Calculated properties

When Zr2Ta2WRe (C2/m) is calculated with PBEsol, the formation enthalpy is -0.2 eV per atom.